Simulation summary

At the TASK level, an In atom occupying a Ga lattice site ($\mathrm{In_{Ga}}$) in Ga$_{2}$MnBaGe [#10] (substitution level 1/12) shows a density of states within about 0.4 eV of the Fermi level of 0.361 states/eV per atom.
According to r2SCAN meta-GGA, a W atom occupying a Pt lattice site ($\mathrm{W_{Pt}}$) (site 1 of 2) in D0c AlPt$_{3}$ (substitution level 1/24) has a density of states within about 0.4 eV of the Fermi level of 0.486 states/eV per atom.
At the HSE06 hybrid DFT level, Zn substituting for Ga (2-fold site) in FeGa5 [I4/mcm] (1 in 20) (remark: doubtful) shows a net spin moment of the cell of 9.363 μB.
At the mBEEF level, Gd2S3-type Sc2O3 [Pnma] (remark: doubtful: it includes the strain energy of another functional's geometry) shows a formation energy of -3.68 eV/atom. Experimentally, Sc2O3 (Ia-3) has a formation enthalpy of -1906.7 kJ/mol (298 K).
At the LDA (VWN) level, a sheet of TaPdTe2 [P21/c] (2 layers) (remark: doubtful) shows a density of states within about 0.2 eV of the Fermi level of 0.469 states/eV per atom.
At the DFT (PBEsol) level, AgIr$_{3}$La$_{2}$Sb$_{4}$ [#21] shows a density of states within about 0.4 eV of the Fermi level of 0.477 states/eV per atom.
At the DFT (PBEsol) level, a Hf atom occupying a Sc lattice site ($\mathrm{Hf_{Sc}}$) in Rh$_{2}$ZrSc [#123] (substitution level 1/8) shows a density of states within about 0.4 eV of the Fermi level of 0.767 states/eV per atom.
At the HSE06 hybrid DFT level, the PtHfGe(10$\bar{1}$0) surface [#189] (d$_{slab}$ = 17.4 Å) shows a theoretical band gap of 0.00 eV.
According to PET-OMAD-S (machine-learned potential), the VZrSb(001) surface [#139] (d$_{slab}$ = 14.3 Å) has a surface energy of 1.20 J/m2.
At the HSE06 hybrid DFT level, the SnGeSi$_{4}$(100) surface [#119] (H-terminated 6.0 Å slab) shows a theoretical band gap of 1.70 eV.
According to DFT (PBEsol), the NiMn$_{5}$(10$\bar{1}$0) surface [#189] (d$_{slab}$ = 3.7 Å) has a density of states within about 0.2 eV of the Fermi level of 1.699 states/eV per atom.
At the MACE-MPA-0 (machine-learned potential) level, neutral antisite Pt on the Al sublattice ($\mathrm{Pt_{Al}}$) in Al$_{3}$Pt$_{2}$La [#191] (36-atom simulation cell, with respect to the elemental phases) shows a formation energy of -0.53 eV.
At the r²SCAN+rVV10 level, a Nb atom occupying a Ti lattice site ($\mathrm{Nb_{Ti}}$) (site 2 of 3) in Cu$_{3}$Ti$_{5}$ [#123] (substitution level 1/20) shows a density of states within about 0.4 eV of the Fermi level of 0.863 states/eV per atom.
At the MACE-MPA-0 (machine-learned potential) level, CuSrBaO$_{3}$ [#15] shows a volume of 16.3 Å³/atom.
At the HSE06 hybrid DFT level, a neutral missing Ca atom ($\mathrm{v_{Ca}}$) in Ag$_{3}$Ca$_{3}$As$_{2}$Sb [#157] (27-atom host supercell) shows a theoretical gap between filled and empty levels of 0.000 eV.
According to WC, the PoSe$_{3}$(001) surface [#229] (d$_{slab}$ = 11.7 Å) has a work function of 5.05 eV.